## Li2GeTe3 in Imm2
DFT (r2SCAN) results
E_f: -0.61 eV atom⁻¹